First-principles data

crystal & symmetry & system & method & result \\
\hline
tetragonal Ag$_3$AuRh$_2$Zn$_6$ & I4mm, no. 107 & - & r²SCAN+SOC & mean density of states in a window of roughly ±0.4 eV centred on E$_F$ 0.248 states/eV per atom; E$_{mix}$ (ref. RhAu$_2$Zn$_3$ and RhAg$_2$Zn$_3$, both P4/mmm) -8.948 meV/atom \\
Nb2Pt3 & C2/m & Ag substituting for Pt (next to 8 Nb and 4 Pt), 1 in 21 & DFT-r2SCAN & mean density of states in a window of roughly ±0.4 eV centred on E$_F$ 0.600 states/eV per atom \\
tetragonal ordered Mg$_{0.75}$Zn$_{0.25}$La & P4/mmm, no. 123 & neutral lanthanum vacancy defect (VLa) (14-fold site), 32-atom cell & DFT (LDA) & mean density of states in a window of roughly ±0.4 eV centred on E$_F$ 1.039 states/eV per atom \\
monoclinic NbS$_5$V & P2$_1$/m, no. 11 & tungsten dopant on a vanadium site ($\mathrm{W_{V}}$), 1 in 4 & DFT-r2SCAN & mean density of states in a window of roughly ±0.4 eV centred on E$_F$ 0.244 states/eV per atom; DOS spin polarization near E$_F$ 18.69 %; cell spin magnetic moment 2.405 μ_B; largest atomic spin magnetic moment 1.442 μ_B \\